First-principles data

Task: estimate the binary-encounter-Bethe (BEB) theory on G0W0 levels//ωB97X-D3(BJ) result for gaseous MgHCl (name: chlorohydridomagnesium) (remark: not checked against measurements).
Answer: σ$_{ion}$ (total, electron impact, 12 eV) 0.279 Å², σ$_{ion}$ (total, electron impact, 15 eV) 1.67 Å², σ$_{ion}$ (total, electron impact, 20 eV) 3.60 Å², σ$_{ion}$ (total, electron impact, 30 eV) 5.73 Å², σ$_{ion}$ (total, electron impact, 50 eV) 6.96 Å² and σ$_{ion}$ (total, electron impact, 70 eV) 6.92 Å²

Q: What does binary-encounter-Bethe (BEB) theory on G0W0 levels//ωB97X-D3(BJ) give for gaseous GaH3(NH3) (name: amminetrihydridogallium) (remark: not checked against measurements)?
A: The σ$_{ion}$ (total, electron impact, 12 eV) is 0.573 Å², the σ$_{ion}$ (total, electron impact, 15 eV) is 1.64 Å², the σ$_{ion}$ (total, electron impact, 20 eV) is 3.29 Å², the σ$_{ion}$ (total, electron impact, 30 eV) is 5.64 Å², the σ$_{ion}$ (total, electron impact, 50 eV) is 7.51 Å² and the σ$_{ion}$ (total, electron impact, 70 eV) is 7.87 Å².

Q: What does binary-encounter-Bethe (BEB) theory on G0W0 levels//ωB97X-D3(BJ) give for gaseous W(vinyl)F5 (name: pentafluoro(vinyl)tungsten) (remark: not checked against measurements)?
A: The σ$_{ion}$ (total, electron impact, 12 eV) is 0.0887 Å², the σ$_{ion}$ (total, electron impact, 15 eV) is 0.624 Å², the σ$_{ion}$ (total, electron impact, 20 eV) is 2.91 Å², the σ$_{ion}$ (total, electron impact, 30 eV) is 7.52 Å², the σ$_{ion}$ (total, electron impact, 50 eV) is 12.2 Å² and the σ$_{ion}$ (total, electron impact, 70 eV) is 14.0 Å².

Task: estimate the binary-encounter-Bethe (BEB) theory on Hartree-Fock orbitals with an ωB97M-V threshold result for gaseous TaF4(OiPr) (name: tetrafluoro(isopropoxo)tantalum) (remark: not checked against measurements).
Answer: σ$_{ion}$ (total, electron impact, 12 eV) 0.00843 Å² and σ$_{ion}$ (total, electron impact, 15 eV) 0.306 Å²

Q: What does binary-encounter-Bethe (BEB) theory on G0W0 levels//ωB97X-D3(BJ) give for gaseous InMeF2 (name: difluoro(methyl)indium) (remark: not checked against measurements)?
A: The σ$_{ion}$ (total, electron impact, 12 eV) is 0.0124 Å², the σ$_{ion}$ (total, electron impact, 15 eV) is 0.463 Å², the σ$_{ion}$ (total, electron impact, 20 eV) is 2.23 Å², the σ$_{ion}$ (total, electron impact, 30 eV) is 5.03 Å², the σ$_{ion}$ (total, electron impact, 50 eV) is 8.01 Å² and the σ$_{ion}$ (total, electron impact, 70 eV) is 9.09 Å².

Task: estimate the binary-encounter-Bethe (BEB) theory on G0W0 levels//ωB97X-D3(BJ) result for gaseous SiH3(OMe) (name: methoxysilane) (remark: not checked against measurements).
Answer: σ$_{ion}$ (total, electron impact, 12 eV) 0.0880 Å², σ$_{ion}$ (total, electron impact, 15 eV) 0.891 Å², σ$_{ion}$ (total, electron impact, 20 eV) 2.86 Å², σ$_{ion}$ (total, electron impact, 30 eV) 5.88 Å², σ$_{ion}$ (total, electron impact, 50 eV) 8.31 Å² and σ$_{ion}$ (total, electron impact, 70 eV) 8.84 Å²

Q: What does binary-encounter-Bethe (BEB) theory on G0W0 levels//ωB97X-D3(BJ) give for gaseous POBr (name: bromooxophosphorus) (remark: not checked against measurements)?
A: The σ$_{ion}$ (total, electron impact, 12 eV) is 0.241 Å², the σ$_{ion}$ (total, electron impact, 15 eV) is 1.31 Å², the σ$_{ion}$ (total, electron impact, 20 eV) is 3.36 Å², the σ$_{ion}$ (total, electron impact, 30 eV) is 6.10 Å², the σ$_{ion}$ (total, electron impact, 50 eV) is 8.25 Å² and the σ$_{ion}$ (total, electron impact, 70 eV) is 8.64 Å².